DFT results

Within PET-OMAD-S (machine-learned potential), orthorhombic Hg2Cd2SrBa (space group Imm2, No. 44) is found to have a shear modulus (Hill average) of 14.94 GPa, a Young's modulus (Hill average) of 39.24 GPa, a highest zone-centre vibration of the computed cell of 130.0 cm⁻¹, an energy of mixing from BaSrHg4 and BaSrCd4 in the F-43m structure of -14.71 meV/atom, a Poisson's ratio (Hill average) of 0.314 and a longitudinal speed of sound in a polycrystal of 2.533 km/s.
the tetragonal NiRb2H4(100) surface (space group I4/mmm, No. 139) (film thickness 14.6 Å) was studied in LDA, where its electron affinity equals 2.43 eV.
the hexagonal Al3ZnSc2(10-10) surface (space group P63/mmc, No. 194) (film thickness 13.8 Å) was studied in r2SCAN, where its calculated band gap equals 0.00 eV.
Within PBEsol+DMFT, Hf6CrPb2 (space group P-62m) is found to have a calculated band gap of 0.00 eV.
Within HSE06, the tetragonal RuRb2Cl4Br2(100) surface (space group I4/mmm, No. 139) (film thickness 7.1 Å) is found to have an electron affinity of 5.30 eV.
Within r²SCAN+D3(BJ), trigonal Al2NbZr3C2 (space group P3m1, No. 156) is found to have a formation energy of -0.73 eV per atom.
Sc2In2GaN5 (space group C2/m) was studied in r2SCAN, where its formation energy equals -0.83 eV per atom.
Within PBEsol+D3(BJ), the rhombohedral LaNa3Cl6(11-20) surface (space group R-3, No. 148) (film thickness 14.0 Å) (remark: doubtful: it includes the strain energy of another functional's geometry) is found to have a surface energy of 0.46 J/m².
Within HSE06, a neutral Se-site vacancy (2-fold site) in triclinic GaSeS (space group P1, No. 1) (36-atom host supercell, chemical potentials taken from the elemental phases) (remark: doubtful: it includes the strain energy of another functional's geometry) is found to have a formation energy of 0.70 eV.
Within BEEF-vdW, a neutral Ge-on-Sn antisite defect (site 1 of 3) in tetragonal Sn4Au3Ba2Ge (space group P-4m2, No. 115) (30-atom supercell) is found to have a density of states within about 0.4 eV of the Fermi level of 0.392 states/eV per atom.
Within r2SCAN, the cubic CrLaF6(001) surface (space group Fm-3m, No. 225) (film thickness 12.6 Å) is found to have an ionization potential of 6.51 eV.
Within PBEsol, a neutral Ta-on-W antisite defect in rhombohedral WV3Ta2 (space group R-3m, No. 166) (24-atom host supercell, chemical potentials taken from the elemental phases) is found to have a formation energy of 0.63 eV.
BaPd3Ga4 (space group P4/mmm) was studied in r2SCAN, where its density of states within about 0.4 eV of the Fermi level equals 0.416 states/eV per atom.
Within HSE06, triclinic Zr2Hf4S3 (space group P-1, No. 2) is found to have a formation energy of -1.17 eV per atom.
Within r2SCAN, the tetragonal InCu8(100) surface (space group I4/mmm, No. 139) (film thickness 11.6 Å) is found to have a mean distance to the nearest neighbour of 2.468 Å, a distance between the film's outermost nuclei of 10.09 Å and a shortest distance between two atoms of 2.379 Å.
The (11-20) surface of Y4ZnC2Bi (space group P-6m2) (5.4 Å film) was studied in r2SCAN, where its mean distance to the nearest neighbour equals 2.463 Å, its distance between the film's outermost nuclei equals 4.328 Å and its shortest distance between two atoms equals 2.245 Å.